Computed values

solid In(C9H15O2)3 (C9H15O2 has SMILES CCCCC(C(C)=O)=C(C)[O-]), molecular crystal, sp. gr. P-1, Z(primitive) = 2, assumed isotypic with the Co analogue
functional: rev-vdW-DF2
mean In-O bond length: 2.149 Å
shortest intermolecular H-H contact: 2.13 Å
shortest intermolecular O-H contact: 2.44 Å
shortest intermolecular C-H contact: 2.83 Å
shortest intermolecular In-C contact: 4.38 Å